Relaxed structures from a DFT study of Pb on Ge's site at the 30° Shockley partial in Ge (Fd-3m)

They can include metastable forms and reference structures, such as a clean host or a free molecule. Learned potentials proposed many of the starting structures, and made any amorphous part.

The defect in the dipole's cell (Ge575Pb), relaxed in r2SCAN:
576
Lattice="21.4749 -19.7064 0.976 20.3655 19.7064 -0.8394 0 0 16.0607" pbc="T T T"
Ge 12.517 9.412 -0.336
Ge 28.771 10.253 -0.281
Ge 17.225 6.143 -0.163
Ge 26.492 6.965 -0.192
Ge 26.471 9.414 -0.2
Ge 14.856 10.23 -0.213
Ge 14.888 12.701 -0.186
Ge 21.941 2.86 -0.056
Ge 17.279 3.685 -0.095
Ge 24.243 3.687 -0.084
Ge 24.187 6.14 -0.138
Ge 19.546 6.958 -0.135
Ge 19.526 9.416 -0.148
Ge 21.846 10.234 -0.145
Ge 21.855 12.692 -0.113
Ge 17.226 13.517 -0.12
Ge 24.17 13.513 -0.142
Ge 24.209 15.97 -0.074
Ge 17.291 15.979 -0.039
Ge 19.63 16.807 -0.017
Ge 19.744 -0.418 0.084
Ge 15.199 0.401 0.071
Ge 22.042 0.404 0.06
Ge 12.935 -0.432 0.152
Ge 12.97 -2.903 0.285
Ge 26.884 -2.859 0.263
Ge 29.307 -6.99 0.425
Pb 31.689 -3.569 0.407
Ge 10.748 -6.304 0.459
Ge 31.665 -6.258 0.533
Ge 10.741 -3.898 0.458
Ge 8.411 -7.023 0.584
Ge 6.144 -2.897 0.702
Ge 34.228 -2.776 0.917
Ge 6.204 -0.411 0.878
Ge 3.949 0.426 0.978
Ge 41.298 -0.426 1.114
Ge 39.014 0.418 1.176
Ge 4.233 2.884 1.204
Ge 6.602 3.683 1.282
Ge 34.313 -0.342 1.367
Ge 6.647 6.15 1.368
Ge 34.566 3.768 1.497
Ge 34.585 6.207 1.539
Ge 8.997 6.932 1.581
Ge 32.261 2.992 1.717
Ge 13.714 6.13 1.748
Ge 29.957 7.011 1.67
Ge 29.944 9.45 1.694
Ge 11.356 10.237 1.658
Ge 9.6 -0.656 1.793
Ge 11.435 2.807 1.752
Ge 13.756 3.665 1.831
Ge 27.665 6.159 1.802
Ge 16.042 6.956 1.829
Ge 16.031 9.42 1.81
Ge 25.313 10.228 1.818
Ge 25.314 12.678 1.845
Ge 18.458 2.861 1.936
Ge 25.416 2.868 1.923
Ge 20.769 3.68 1.94
Ge 27.707 3.707 1.856
Ge 20.713 6.136 1.882
Ge 23.025 6.956 1.871
Ge 23.002 9.41 1.859
Ge 18.36 10.236 1.857
Ge 18.379 12.698 1.891
Ge 20.705 13.517 1.906
Ge 30.075 -0.366 2.037
Ge 25.548 0.412 2.015
Ge 20.761 15.976 1.982
Ge 23.081 16.807 1.959
Ge 16.286 -0.423 2.132
Ge 23.249 -0.417 2.057
Ge 11.749 0.38 2.132
Ge 18.585 0.407 2.089
Ge 18.766 -16.814 2.194
Ge 21.089 -15.986 2.173
Ge 21.139 -13.527 2.248
Ge 21.063 -3.691 2.206
Ge 16.42 -2.878 2.223
Ge 23.374 -2.872 2.21
Ge 16.527 -12.687 2.306
Ge 23.465 -12.71 2.263
Ge 16.525 -10.237 2.331
Ge 23.48 -10.248 2.295
Ge 18.837 -9.42 2.291
Ge 25.809 -9.435 2.342
Ge 18.812 -6.966 2.278
Ge 25.797 -6.969 2.321
Ge 14.173 -6.167 2.345
Ge 21.125 -6.147 2.266
Ge 14.128 -3.713 2.29
Ge 28.05 -3.679 2.337
Ge 28.127 -6.148 2.405
Ge 9.583 -3.012 2.432
Ge 32.249 0.632 2.36
Ge 30.493 -10.289 2.512
Ge 11.896 -9.461 2.456
Ge 11.882 -7.022 2.479
Ge 30.327 -2.771 2.517
Ge 32.855 -6.994 2.594
Ge 7.256 -6.218 2.611
Ge 7.278 -3.78 2.655
Ge 35.199 -6.174 2.788
Ge 7.579 0.373 2.802
Ge 35.295 -3.706 2.912
Ge 37.647 -2.897 2.973
Ge 2.834 -0.427 2.979
Ge 0.55 0.416 3.042
Ge 37.906 -0.433 3.184
Ge 35.66 0.428 3.294
Ge 7.802 2.82 3.272
Ge 35.708 2.905 3.458
Ge 10.177 6.074 3.626
Ge 33.43 7.013 3.566
Ge 10.173 3.579 3.686
Ge 31.099 3.886 3.689
Ge 31.093 6.292 3.689
Ge 12.516 6.922 3.732
Ge 12.523 9.401 3.691
Ge 28.789 10.237 3.732
Ge 26.503 6.971 3.819
Ge 26.477 9.421 3.814
Ge 14.856 10.234 3.807
Ge 14.878 12.708 3.838
Ge 14.95 2.85 3.883
Ge 28.86 2.915 3.871
Ge 17.271 3.677 3.922
Ge 24.251 3.685 3.929
Ge 17.218 6.137 3.854
Ge 24.198 6.141 3.875
Ge 19.541 6.955 3.881
Ge 19.526 9.414 3.866
Ge 21.846 10.235 3.869
Ge 21.862 12.694 3.9
Ge 17.22 13.515 3.905
Ge 24.18 13.515 3.87
Ge 24.23 15.974 3.936
Ge 28.893 0.453 4.007
Ge 21.948 2.862 3.957
Ge 17.295 15.976 4
Ge 19.625 16.807 4.012
Ge 19.792 -0.415 4.086
Ge 26.636 -0.41 4.077
Ge 15.073 0.398 4.119
Ge 22.089 0.408 4.062
Ge 22.221 -16.818 4.173
Ge 17.644 -15.972 4.229
Ge 24.561 -15.988 4.196
Ge 17.591 -3.698 4.23
Ge 19.892 -2.87 4.202
Ge 12.766 -0.458 4.231
Ge 17.676 -13.517 4.294
Ge 24.62 -13.527 4.275
Ge 19.99 -12.699 4.266
Ge 26.96 -12.717 4.341
Ge 19.994 -10.242 4.296
Ge 15.368 -9.422 4.349
Ge 22.313 -9.426 4.299
Ge 15.345 -6.973 4.34
Ge 22.29 -6.969 4.284
Ge 17.65 -6.151 4.286
Ge 24.611 -6.154 4.312
Ge 24.536 -3.695 4.251
Ge 12.971 -2.905 4.306
Ge 26.842 -2.862 4.295
Ge 13.069 -10.264 4.431
Ge 26.986 -10.246 4.365
Ge 29.333 -6.951 4.44
Ge 29.326 -9.435 4.488
Ge 10.7 -6.174 4.483
Ge 31.672 -6.096 4.537
Ge 10.684 -3.712 4.49
Ge 31.685 -3.597 4.5
Ge 8.407 -7.023 4.6
Ge 6.188 -2.926 4.708
Ge 6.402 -0.46 4.824
Ge 34.083 -2.85 4.884
Ge 4.101 0.407 4.942
Ge 32.314 0.637 4.925
Ge 41.237 -0.426 5.178
Ge 4.257 2.876 5.207
Ge 34.455 -0.415 5.259
Ge 38.953 0.417 5.254
Ge 6.618 3.678 5.277
Ge 6.659 6.148 5.372
Ge 34.585 3.783 5.483
Ge 32.291 2.991 5.596
Ge 34.591 6.218 5.55
Ge 9.004 6.937 5.59
Ge 29.952 7.019 5.736
Ge 29.943 9.455 5.736
Ge 11.349 10.267 5.657
Ge 11.405 2.788 5.783
Ge 13.706 6.114 5.771
Ge 27.656 6.17 5.829
Ge 16.035 6.947 5.846
Ge 16.031 9.413 5.825
Ge 25.312 10.227 5.832
Ge 30.262 -0.362 5.919
Ge 18.462 2.862 5.948
Ge 25.408 2.872 5.948
Ge 13.74 3.644 5.854
Ge 27.696 3.721 5.872
Ge 20.715 6.137 5.894
Ge 23.027 6.955 5.88
Ge 23.002 9.409 5.871
Ge 18.361 10.229 5.873
Ge 18.384 12.69 5.904
Ge 25.309 12.675 5.865
Ge 20.711 13.515 5.918
Ge 20.771 3.682 5.952
Ge 20.774 15.974 5.994
Ge 23.097 16.808 5.968
Ge 16.323 -0.425 6.096
Ge 23.218 -0.416 6.106
Ge 18.611 0.408 6.069
Ge 25.508 0.416 6.079
Ge 18.759 -16.815 6.221
Ge 21.083 -15.983 6.197
Ge 21.052 -3.692 6.228
Ge 16.423 -2.88 6.228
Ge 23.358 -2.871 6.234
Ge 21.136 -13.524 6.267
Ge 16.533 -12.682 6.316
Ge 23.462 -12.702 6.282
Ge 16.527 -10.234 6.347
Ge 23.482 -10.24 6.311
Ge 18.837 -9.419 6.309
Ge 18.809 -6.965 6.298
Ge 25.804 -6.959 6.335
Ge 21.121 -6.148 6.285
Ge 14.133 -3.716 6.31
Ge 28.097 -3.66 6.326
Ge 11.575 0.353 6.256
Ge 11.897 -9.464 6.442
Ge 25.813 -9.425 6.36
Ge 11.886 -7.028 6.441
Ge 14.178 -6.169 6.353
Ge 28.137 -6.132 6.414
Ge 30.433 -2.799 6.41
Ge 30.496 -10.283 6.525
Ge 32.839 -6.95 6.592
Ge 7.249 -6.224 6.632
Ge 9.551 -3.001 6.581
Ge 7.258 -3.788 6.703
Ge 35.184 -6.158 6.812
Ge 35.228 -3.687 6.913
Ge 2.905 -0.424 6.938
Ge 7.394 0.412 6.926
Ge 37.592 -2.886 6.979
Ge 0.62 0.418 7.013
Ge 37.747 -0.416 7.244
Ge 9.53 -0.649 7.257
Ge 7.766 2.845 7.305
Ge 35.445 0.45 7.363
Ge 35.657 2.917 7.475
Ge 10.169 6.082 7.643
Ge 33.431 7.015 7.581
Ge 10.156 3.588 7.707
Ge 31.154 3.704 7.686
Ge 31.138 6.166 7.694
Ge 12.508 6.935 7.742
Ge 12.516 9.42 7.694
Ge 28.771 10.255 7.748
Ge 26.488 6.974 7.838
Ge 26.469 9.42 7.831
Ge 14.855 10.235 7.818
Ge 14.881 12.706 7.845
Ge 29.069 0.452 7.941
Ge 14.968 2.844 7.894
Ge 28.864 2.9 7.868
Ge 17.28 3.683 7.935
Ge 24.238 3.69 7.945
Ge 17.227 6.142 7.868
Ge 24.185 6.143 7.892
Ge 19.548 6.957 7.896
Ge 19.529 9.414 7.883
Ge 21.848 10.233 7.886
Ge 21.857 12.69 7.918
Ge 17.222 13.516 7.91
Ge 24.172 13.513 7.888
Ge 21.937 2.862 7.974
Ge 17.284 15.978 7.991
Ge 24.216 15.969 7.956
Ge 19.626 16.808 8.013
Ge 19.739 -0.417 8.114
Ge 26.761 -0.408 8.054
Ge 15.201 0.398 8.101
Ge 22.036 0.407 8.088
Ge 22.239 -16.816 8.182
Ge 17.617 -15.982 8.248
Ge 24.576 -15.989 8.2
Ge 17.577 -3.696 8.248
Ge 19.875 -2.872 8.219
Ge 12.935 -0.433 8.182
Ge 17.662 -13.523 8.312
Ge 24.628 -13.527 8.282
Ge 19.981 -12.703 8.283
Ge 19.994 -10.245 8.311
Ge 22.314 -9.425 8.315
Ge 22.296 -6.966 8.298
Ge 17.637 -6.151 8.304
Ge 24.618 -6.148 8.325
Ge 24.559 -3.688 8.253
Ge 12.97 -2.903 8.315
Ge 26.882 -2.861 8.291
Ge 26.969 -12.722 8.35
Ge 13.05 -10.245 8.448
Ge 26.989 -10.25 8.378
Ge 15.36 -9.429 8.366
Ge 15.332 -6.979 8.359
Ge 29.326 -9.433 8.502
Ge 29.329 -6.947 8.454
Ge 10.748 -6.303 8.489
Ge 10.742 -3.897 8.488
Ge 31.668 -3.593 8.486
Ge 8.411 -7.021 8.614
Ge 31.665 -6.091 8.558
Ge 6.15 -2.896 8.732
Ge 34.04 -2.833 8.919
Ge 6.207 -0.411 8.909
Ge 3.952 0.428 9.008
Ge 41.297 -0.425 9.144
Ge 39.012 0.417 9.208
Ge 4.236 2.887 9.234
Ge 6.605 3.687 9.312
Ge 34.263 -0.383 9.383
Ge 6.65 6.154 9.398
Ge 34.563 3.77 9.526
Ge 34.584 6.209 9.569
Ge 8.999 6.938 9.609
Ge 32.256 3.005 9.743
Ge 29.956 7.015 9.698
Ge 29.943 9.452 9.724
Ge 11.349 10.265 9.672
Ge 9.601 -0.656 9.824
Ge 11.436 2.806 9.782
Ge 13.717 6.124 9.772
Ge 27.661 6.168 9.828
Ge 16.032 9.421 9.838
Ge 13.758 3.661 9.858
Ge 27.7 3.718 9.877
Ge 20.713 6.137 9.914
Ge 16.042 6.956 9.858
Ge 23.025 6.956 9.902
Ge 23.003 9.41 9.89
Ge 18.362 10.235 9.886
Ge 25.314 10.23 9.851
Ge 18.379 12.696 9.919
Ge 25.315 12.679 9.877
Ge 20.705 13.517 9.934
Ge 30.087 -0.386 10.036
Ge 25.541 0.414 10.037
Ge 18.457 2.861 9.968
Ge 25.412 2.871 9.95
Ge 20.769 3.681 9.972
Ge 20.767 15.975 10.005
Ge 23.086 16.806 9.985
Ge 23.243 -0.416 10.083
Ge 18.584 0.407 10.12
Ge 18.766 -16.816 10.225
Ge 21.089 -15.986 10.204
Ge 21.055 -3.691 10.232
Ge 23.362 -2.871 10.231
Ge 16.286 -0.423 10.163
Ge 11.75 0.379 10.162
Ge 21.139 -13.527 10.278
Ge 16.526 -12.687 10.336
Ge 23.466 -12.709 10.294
Ge 23.481 -10.247 10.325
Ge 18.836 -9.421 10.321
Ge 18.811 -6.967 10.308
Ge 21.123 -6.147 10.296
Ge 14.127 -3.713 10.322
Ge 28.078 -3.678 10.341
Ge 16.418 -2.879 10.255
Ge 16.525 -10.237 10.362
Ge 25.81 -9.433 10.373
Ge 25.796 -6.968 10.35
Ge 14.172 -6.166 10.376
Ge 28.125 -6.145 10.431
Ge 30.401 -2.818 10.399
Ge 32.238 0.648 10.38
Ge 30.495 -10.282 10.54
Ge 11.895 -9.458 10.486
Ge 11.881 -7.021 10.51
Ge 9.585 -3.012 10.463
Ge 32.843 -6.952 10.606
Ge 7.257 -6.218 10.642
Ge 7.281 -3.78 10.687
Ge 35.192 -6.164 10.819
Ge 7.581 0.373 10.833
Ge 35.237 -3.696 10.913
Ge 37.611 -2.895 10.983
Ge 2.835 -0.427 11.008
Ge 0.552 0.417 11.07
Ge 37.893 -0.436 11.209
Ge 35.635 0.4 11.309
Ge 7.802 2.82 11.301
Ge 35.697 2.887 11.48
Ge 33.429 7.015 11.595
Ge 10.174 3.579 11.715
Ge 31.096 3.891 11.717
Ge 10.178 6.074 11.653
Ge 31.091 6.296 11.718
Ge 12.517 6.92 11.749
Ge 12.525 9.398 11.697
Ge 26.478 9.42 11.846
Ge 14.855 10.238 11.833
Ge 28.789 10.236 11.764
Ge 14.95 2.85 11.913
Ge 28.857 2.916 11.878
Ge 17.218 6.137 11.884
Ge 24.198 6.141 11.906
Ge 19.541 6.956 11.912
Ge 26.504 6.97 11.851
Ge 19.526 9.415 11.897
Ge 21.846 10.235 11.9
Ge 14.875 12.713 11.866
Ge 21.862 12.694 11.93
Ge 17.219 13.517 11.93
Ge 24.18 13.515 11.901
Ge 28.879 0.455 11.991
Ge 21.949 2.862 11.988
Ge 17.271 3.677 11.953
Ge 24.251 3.685 11.959
Ge 17.295 15.978 12.002
Ge 24.23 15.974 11.966
Ge 19.626 16.808 12.026
Ge 19.792 -0.415 12.116
Ge 26.626 -0.409 12.097
Ge 22.089 0.408 12.092
Ge 22.222 -16.817 12.202
Ge 24.562 -15.988 12.226
Ge 19.893 -2.87 12.233
Ge 15.074 0.398 12.151
Ge 17.635 -15.98 12.257
Ge 17.671 -13.523 12.323
Ge 24.62 -13.527 12.305
Ge 19.986 -12.703 12.295
Ge 19.992 -10.245 12.325
Ge 22.311 -9.428 12.328
Ge 22.289 -6.97 12.313
Ge 17.65 -6.151 12.317
Ge 24.61 -6.156 12.34
Ge 17.592 -3.697 12.262
Ge 24.532 -3.697 12.259
Ge 12.971 -2.905 12.339
Ge 26.836 -2.862 12.289
Ge 12.767 -0.458 12.262
Ge 26.96 -12.717 12.371
Ge 26.986 -10.247 12.395
Ge 15.367 -9.422 12.379
Ge 15.345 -6.973 12.371
Ge 13.068 -10.262 12.461
Ge 29.326 -9.437 12.518
Ge 29.332 -6.952 12.465
Ge 10.7 -6.174 12.515
Ge 10.684 -3.712 12.522
Ge 31.68 -3.598 12.458
Ge 8.408 -7.023 12.631
Ge 31.669 -6.098 12.573
Ge 6.188 -2.926 12.739
Ge 34.072 -2.852 12.923
Ge 6.402 -0.46 12.854
Ge 32.305 0.647 12.944
Ge 4.101 0.406 12.972
Ge 41.233 -0.427 13.202
Ge 4.256 2.874 13.237
Ge 34.44 -0.417 13.292
Ge 38.948 0.416 13.277
Ge 6.617 3.675 13.306
Ge 6.657 6.144 13.402
Ge 34.584 3.783 13.506
Ge 32.289 2.995 13.625
Ge 34.591 6.218 13.577
Ge 9.003 6.932 13.618
Ge 11.36 10.236 13.67
Ge 11.404 2.789 13.813
Ge 13.703 6.117 13.796
Ge 29.953 7.017 13.768
Ge 29.943 9.453 13.768
Ge 30.225 -0.313 13.909
Ge 13.738 3.647 13.882
Ge 27.702 3.708 13.897
Ge 20.715 6.137 13.925
Ge 27.66 6.161 13.856
Ge 16.034 6.948 13.875
Ge 23.027 6.955 13.912
Ge 16.028 9.414 13.852
Ge 23.001 9.409 13.903
Ge 18.359 10.231 13.901
Ge 25.312 10.225 13.865
Ge 18.383 12.693 13.932
Ge 25.308 12.674 13.897
Ge 20.709 13.516 13.946
Ge 18.463 2.862 13.979
Ge 25.411 2.87 13.977
Ge 20.773 3.681 13.983
Ge 20.768 15.975 14.018
Ge 23.092 16.807 13.995
Ge 16.324 -0.424 14.128
Ge 23.22 -0.418 14.135
Ge 18.613 0.408 14.101
Ge 25.509 0.414 14.107
Ge 18.756 -16.816 14.247
Ge 21.081 -15.985 14.225
Ge 21.134 -13.526 14.296
Ge 16.532 -12.682 14.345
Ge 23.46 -12.704 14.312
Ge 23.479 -10.243 14.34
Ge 18.838 -9.419 14.339
Ge 18.811 -6.965 14.328
Ge 21.122 -6.148 14.315
Ge 14.134 -3.716 14.342
Ge 21.061 -3.692 14.255
Ge 28.045 -3.665 14.324
Ge 16.425 -2.879 14.26
Ge 23.37 -2.873 14.258
Ge 30.325 -2.737 14.26
Ge 11.574 0.354 14.286
Ge 16.527 -10.234 14.376
Ge 25.81 -9.43 14.39
Ge 25.803 -6.963 14.365
Ge 14.178 -6.169 14.384
Ge 28.136 -6.14 14.44
Ge 11.897 -9.464 14.474
Ge 11.886 -7.028 14.473
Ge 30.495 -10.289 14.554
Ge 32.852 -6.995 14.607
Ge 9.55 -3.001 14.613
Ge 7.248 -6.224 14.663
Ge 7.256 -3.788 14.735
Ge 35.186 -6.16 14.848
Ge 35.275 -3.684 14.93
Ge 37.626 -2.886 14.99
Ge 2.902 -0.425 14.966
Ge 0.616 0.414 15.04
Ge 7.393 0.411 14.957
Ge 9.529 -0.649 15.287
Ge 37.75 -0.416 15.27
Ge 7.765 2.843 15.335
Ge 35.452 0.465 15.382
Ge 35.661 2.928 15.499
Ge 33.433 7.012 15.611
Ge 10.154 3.587 15.737
Ge 31.158 3.698 15.721
Ge 10.168 6.081 15.674
Ge 31.14 6.162 15.727
Ge 12.508 6.93 15.773
Ge 14.965 2.849 15.925
Ge 28.867 2.895 15.902
Ge 29.066 0.447 15.978
Ge 26.758 -0.408 16.085
Ge 22.234 -16.82 16.21
Ge 24.571 -15.996 16.23
Ge 19.884 -2.872 16.25
Ge 17.62 -15.978 16.276
Ge 17.664 -13.52 16.341
Ge 24.621 -13.537 16.312
Ge 19.982 -12.702 16.313
Ge 19.995 -10.244 16.342
Ge 22.315 -9.425 16.346
Ge 22.297 -6.966 16.329
Ge 17.639 -6.151 16.334
Ge 17.583 -3.695 16.278
Ge 24.562 -3.688 16.286
Ge 26.96 -12.738 16.38
Ge 26.975 -10.271 16.408
Ge 15.361 -9.429 16.396
Ge 15.334 -6.979 16.389
Ge 24.62 -6.149 16.356
Ge 13.051 -10.247 16.478
Ge 29.307 -9.465 16.532
